DFT results

W2MoGe2Si4 in Fmm2 by DFT (LDA) -> calculated electronic band gap 0.00 eV
MgCu2SiTe4 in Pmn21 by hybrid DFT (HSE06) -> calculated electronic band gap 1.64 eV
RhNiAl in Fmmm by vdW-DF -> calculated electronic band gap 0.00 eV
Cs3K3H4F2 in C2 by DFT (PBEsol) -> calculated electronic band gap 2.89 eV
MgAgCu2 in I4/mmm, (100) slab, 5.8 Å thick film by hybrid DFT (HSE06) -> calculated electronic band gap 0.00 eV
Co2AuCuSn4 in P-3m1, (10-10) surface, 7.0 Å film by hybrid DFT (HSE06) -> calculated electronic band gap 0.00 eV
Zr2N in I41/amd by DFT (PBEsol) -> calculated electronic band gap 0.00 eV
AcTlSe2 in R-3m, (11-20) slab, 4.5 Å thick film by sX-LDA -> calculated electronic band gap 2.46 eV
HfNi6Zn in P-6m2 by WC -> calculated electronic band gap 0.00 eV
cubic Rb3Bi, (110) slab, 12.6 Å thick film by hybrid DFT (HSE06) -> calculated electronic band gap 0.33 eV
Y3ZnGa3Ge2 in P-62m by hybrid DFT (HSE06) -> calculated electronic band gap 0.00 eV
MgLaRhSi2 in I-4m2 by DFT (r2SCAN) -> calculated electronic band gap 0.00 eV